AgTlO2 in R-3m, (10-10) slab, 9.9 Å slab
functional: DFT-LDA
remark: doubtful: it includes the strain energy of another functional's geometry
surface energy: 1.00 J/m²

YbHg in Pm-3m, (110) slab, 13.0 Å slab
functional: r²SCAN
surface energy: 0.85 J/m²

BaRh2In in R-3m, (11-20) slab, 11.5 Å slab
functional: HISS
remark: doubtful: it includes the strain energy of another functional's geometry
surface energy: 0.93 J/m²

Ag5Cu2 in I4/mmm, (110) surface, 10.0 Å film
functional: r2SCAN+SOC
remark: doubtful: it includes the strain energy of another functional's geometry
surface energy: 1.12 J/m²

Mg3Ga in Pm-3m, (111) slab, 7.5 Å slab
functional: r2SCAN+SOC
surface energy: 0.63 J/m²

PtTe5 in P2/m, (100) surface, 5.1 Å film
functional: HSE
remark: doubtful: it includes the strain energy of another functional's geometry
surface energy: 0.32 J/m²

MgSn2Sb2 in Cmc21, (110) slab, 9.1 Å slab
functional: GGA-PBEsol
surface energy: 0.55 J/m²

Zr3FeCu in C2/m, (100) slab, 15.7 Å slab
functional: r2SCAN+rVV10
remark: doubtful: it includes the strain energy of another functional's geometry
surface energy: 2.01 J/m²

barium dicarbide in C2/c, (010) slab, 7.1 Å slab
functional: HSE
remark: doubtful: the cells may differ in a second way, such as a distortion that only some of them made, so their differences needn't come from the stated change
surface energy: 0.65 J/m²

CoIn2 in I4/mcm, (101) slab, 10.5 Å slab
functional: DFT-LDA
remark: doubtful: it includes the strain energy of another functional's geometry
surface energy: 1.10 J/m²

Sr4HgPb2 in R-3m, (11-20) slab, 8.5 Å slab
functional: GGA-PBEsol
surface energy: 0.57 J/m²

MnRhP in Pnma, (010) slab, 3.6 Å slab
functional: PET-OMat-S (machine-learned potential)
surface energy: 1.62 J/m²

La2RhAs2 in P63/mmc, (11-20) surface, 8.5 Å film
functional: r2SCAN+SOC
remark: doubtful: it includes the strain energy of another functional's geometry
surface energy: 1.16 J/m²

Cd5STe4 in Imm2, (100) surface, 9.0 Å film
functional: MACE-MPA-0 (machine-learned potential)
surface energy: 0.17 J/m²

IrPTe in Pca21, (010) surface, 12.1 Å film
functional: SCAN+rVV10
remark: doubtful: it includes the strain energy of another functional's geometry
surface energy: 1.16 J/m²

BeZnGe2As4 in I-42m, (100) slab, 11.1 Å slab
functional: HISS
remark: doubtful: it includes the strain energy of another functional's geometry
surface energy: 1.16 J/m²

Ca3Mg2Ag in P4/mmm, (110) slab, 7.9 Å slab
functional: GGA-PBEsol
surface energy: 0.66 J/m²

rock-salt tantalum(IV) carbide in Fm-3m, (001) slab, 8.9 Å slab
functional: DFT-LDA
remark: doubtful: it includes the strain energy of another functional's geometry
surface energy: 2.02 J/m²
experimental value: TaC (phase not stated): mean surface energy 1.29 J/m² (1373 K)

CsCaInBr6 in P312, (11-20) slab, 10.8 Å slab
functional: PET-OMat-S (machine-learned potential)
surface energy: 0.11 J/m²

In3Ga2As2Sb3 in R3m, (11-20) slab, 8.8 Å slab
functional: SOGGA
remark: doubtful: it includes the strain energy of another functional's geometry
surface energy: 0.49 J/m²

Rb2CdSnTe4 in I-42m, (100) surface, 4.4 Å film
functional: PET-OMAD-S (machine-learned potential)
surface energy: 0.18 J/m²

In4Sn in P4/nbm, (101) slab, 9.2 Å slab
functional: HSE
remark: doubtful: it includes the strain energy of another functional's geometry
surface energy: 0.36 J/m²

PtAuAg2 in P-6m2, (11-20) slab, 4.2 Å slab
functional: r²SCAN
surface energy: 1.34 J/m²

BaY3Ru in P63/mmc, (10-10) slab, 20.2 Å slab
functional: GGA-PBEsol
surface energy: 0.63 J/m²